First-principles data

Q: What does BEEF-vdW give for a thin film exposing the (110) face of intermetallic Sc2RuIr (about 9 Å thick, with Ag for the outermost Ir)?
A: The electronic density of states near the Fermi level (within about 0.2 eV) is 0.603 states/eV per atom.

Task: estimate the r2SCAN meta-GGA result for the (10-11) surface of ThCd2 (P6/mmm) (10.6 Å film) (remark: doubtful).
Answer: electronic density of states near the Fermi level (within about 0.2 eV) 0.699 states/eV per atom

Task: estimate the rev-vdW-DF2 result for the intermetallic CoCu2Al4 (110) surface (C2/m) (7.9 Å film).
Answer: electronic density of states near the Fermi level (within about 0.2 eV) 0.524 states/eV per atom

Q: What does HSE12s give for a thin film exposing the (10-10) face of intermetallic Fe6Co5Ni (about 10 Å thick ({211} on the underlying cubic axes))?
A: The electronic density of states near the Fermi level (within about 0.2 eV) is 0.137 states/eV per atom, the spin polarization ratio near the Fermi energy is 48.23 % and the largest local spin magnetic moment μ_spin is 3.580 Bohr magnetons.

Q: What does r2SCAN meta-GGA give for the intermetallic AuAg2Sn4 (001) surface (C2/m) (5.5 Å film) (remark: doubtful)?
A: The electronic density of states near the Fermi level (within about 0.2 eV) is 0.409 states/eV per atom.

Q: What does GAM give for the Bi3Se3O (0001) surface (P63/m) (12.1 Å film)?
A: The electronic density of states near the Fermi level (within about 0.2 eV) is 0.392 states/eV per atom.

Q: What does DFT-LDA give for a thin film exposing the (11-20) face of tantalum nickel phosphide TaNi2P2 (about 15 Å thick (on the ordered crystal's own axes))?
A: The electronic density of states near the Fermi level (within about 0.2 eV) is 0.565 states/eV per atom.

Q: What does DFT-LDA give for the (11-20) surface of scandium copper phosphide ScCu4P2 (R-3m) (5.9 Å film)?
A: The electronic density of states near the Fermi level (within about 0.2 eV) is 0.444 states/eV per atom.

Task: estimate the HSE12s+SOC result for a (100) film of Ta2WMn (about 9 Å thick ({110} on the underlying cubic axes), with Cu for the outermost Mn).
Answer: electronic density of states near the Fermi level (within about 0.2 eV) 0.554 states/eV per atom

Task: estimate the optPBE-vdW result for the intermetallic LaFeAl4 (001) surface (Pmma) (20.7 Å film).
Answer: electronic density of states near the Fermi level (within about 0.2 eV) 0.660 states/eV per atom

Task: estimate the r2SCAN meta-GGA result for a thin film exposing the (100) face of intermetallic BaPtGa3 (about 11 Å thick).
Answer: electronic density of states near the Fermi level (within about 0.2 eV) 0.572 states/eV per atom

Q: What does HSE12 give for the (001) surface of Ag2Cu3Al (P2/m) (13.1 Å film)?
A: The electronic density of states near the Fermi level (within about 0.2 eV) is 0.215 states/eV per atom.

Task: estimate the DFT (PBEsol) result for the (110) surface of Ge3Se4 (C2/m) (14.3 Å film).
Answer: electronic density of states near the Fermi level (within about 0.2 eV) 0.261 states/eV per atom

Q: What does r2SCAN meta-GGA give for the intermetallic BaIr2In5 (100) surface (Immm) (10.9 Å film)?
A: The electronic density of states near the Fermi level (within about 0.2 eV) is 0.526 states/eV per atom.

Q: What does rVV10 give for the vanadium tin selenide VSn2Se6 (R-3) (remark: not the ground state; doubtful)?
A: The electronic density of states near the Fermi level (within about 0.2 eV) is 0.582 states/eV per atom, the isotropic shear modulus μ (Hill approximation) is 14.36 GPa, the polycrystalline Young's modulus (Hill) is 38.57 GPa, the second-order elastic constant C11 is 92.82 GPa, the second-order elastic constant C12 is 30.71 GPa and the second-order elastic constant C13 is 28.72 GPa.

Task: estimate the r2SCAN meta-GGA result for the intermetallic Ag3Cu (11-20) surface (R-3m) (7.0 Å film).
Answer: electronic density of states near the Fermi level (within about 0.2 eV) 0.260 states/eV per atom

Q: What does DFT (PBEsol) give for the (001) surface of SrMg4Ag2 (P42/mnm) (4.6 Å film) (remark: doubtful)?
A: The electronic density of states near the Fermi level (within about 0.2 eV) is 0.530 states/eV per atom.

Task: estimate the WC result for the (110) surface of vanadium rhodium antimonide VRhSb (F-43m) (10.6 Å film).
Answer: electronic density of states near the Fermi level (within about 0.2 eV) 0.682 states/eV per atom, spin polarization ratio near the Fermi energy 80.50 % and largest local spin magnetic moment μ_spin 1.668 Bohr magnetons

Task: estimate the r2SCAN+SOC result for the CaBe2Ge2-type SrPd2Sb2 (100) surface (13.9 Å film).
Answer: electronic density of states near the Fermi level (within about 0.2 eV) 0.453 states/eV per atom

Q: What does r2SCAN meta-GGA give for the (100) surface of Nb4Pt (Fmmm) (3.4 Å film) (remark: doubtful)?
A: The electronic density of states near the Fermi level (within about 0.2 eV) is 1.131 states/eV per atom.

Task: estimate the r2SCAN meta-GGA result for the (100) surface of BaNiSi (P4/nmm) (12.0 Å film).
Answer: electronic density of states near the Fermi level (within about 0.2 eV) 0.756 states/eV per atom

Task: estimate the r2SCAN meta-GGA result for the lacunar spinel V4GeSe8 (001) surface (5.0 Å film).
Answer: electronic density of states near the Fermi level (within about 0.2 eV) 0.315 states/eV per atom and spin polarization ratio near the Fermi energy 69.97 %

Task: estimate the BLYP result for the ThCr2Si2-type SrCo2Si2 (100) surface (7.8 Å film).
Answer: electronic density of states near the Fermi level (within about 0.2 eV) 0.534 states/eV per atom

Q: What does r2SCAN meta-GGA give for the intermetallic Mn4FePtNi4 (110) surface (P4mm) (8.2 Å film)?
A: The electronic density of states near the Fermi level (within about 0.2 eV) is 0.604 states/eV per atom, the spin polarization ratio near the Fermi energy is -42.52 % and the largest local spin magnetic moment μ_spin is 4.045 Bohr magnetons.